DFT results

HSE gives an isolated sheet of ZnO (zinc monoxide) an E_vac − E_CBM of 3.02 eV.
r²SCAN gives an isolated sheet of GeBi2Se2Te2 (remark: doubtful) an E_vac − E_CBM of 5.56 eV.